formula, space group, case, method, calculated VBM–CBM gap [eV], experimental value
CdZnS2(11-20) surface, "R3m, no. 160", 11.8 Å film, HSE06@PBE, 2.8, -
Ta2NbN3, Imm2, "(010) surface, 4.5 Å film", r2SCAN meta-GGA, 0.0, -
Y3In2Al3N8, "Cm, no. 8", -, PBE0@PBE, 3.0, -
InGaAlAs3(100) surface, "Imm2, no. 44", 4.1 Å film, DFT-LDA, 1.5, -
Nb3V(100) surface, "Pmma, no. 51", 8.0 Å film, DFT (PBE), 0.0, -
α-quartz SiO2, P3121, "(10-10) surface, 5.7 Å film", HSE06+D3(BJ), 5.1, "bulk SiO2 (quartz, P3121): band gap = 9.0 eV (approximate)"
KNa2AuO2, "Pnnm, no. 58", -, HSE06@PBE, 3.5, -
In2AlP2Sb, "Imm2, no. 44", -, PBE0@PBE, 1.6, -
W2MoSi6(001) surface, "Fmmm, no. 69", 20.4 Å film, DFT (PBE), 0.0, -
In2TeS, "Pmn21, no. 31", -, HSEsol, 1.7, -
SnGe2STe2, "Cm, no. 8", -, PBE0@PBE, 1.4, -
NiAl(001) surface, "Pmmn, no. 59", 5.1 Å film, PW91, 0.0, "bulk NiAl (CsCl structure, Pm-3m): band gap = 0 eV (metallic, no gap)"